Calculated properties

## CsKHfF₆ (P3m1)
PBEsol results
volume: 17.9 Å³/atom

## ordered Sn₀.₃₇₅Si₀.₁₂₅Ge₀.₅ (P3m1), [0001] axis strained uniaxially by +3%
PET-MAD-S 1.6 (machine-learned potential) results
volume: 27.5 Å³/atom

## Ge₅Si₉ (C2), (001)-plane biaxial strain: -0.8%
r2SCAN results
volume: 20.8 Å³/atom

## WS3 (P6/mmm)
PBE results
volume: 27.8 Å³/atom